First-principles data

formula & case & method & remark & atomic spin population (Voronoi partitioning) [electrons] \\
\hline
zinc blende CSi & B(C)–B(Si) pair, 3C polytype, charge +1, spin 1/2, about Cs symmetry, nucleus: Si with 3 C at 1.87 to 1.90 Å and 1 B at 1.93 Å, 1.93 Å from the atom with the most spin & r2SCAN on HSE06 geometries & probably depends on the cell's size & 0.000 \\
monoclinic HfO2 & Rh(Hf), charge +1, spin 1, about C1 symmetry, nucleus: Hf with 7 O at 2.02 to 2.30 Å, 3.45 Å from the atom with the most spin & r2SCAN on HSE06 geometries & - & 0.001 \\